We ran PBE0 on Zn replacing Al (ZnAl) in zinc-blende AlP (F-43m, no. 216) (1 out of 27) (remark: doubtful) and found that its total spin moment per cell is 1 μ_B. When a neutral Ca vacancy in a sheet of CaH2O2 (35-atom cell) is calculated with GGA-PBE, the total spin moment per cell is 2 μ_B and the highest spin moment of any atom is 0.243 μ_B.